{"compound": "BiPd2Dy5", "space_group": "No. 140", "method": "DFT-r2SCAN", "ΔEf [eV per atom]": -0.78}
{"compound": "ZnW10C10", "space_group": "No. 156", "method": "DFT-r2SCAN", "ΔEf [eV per atom]": -0.04}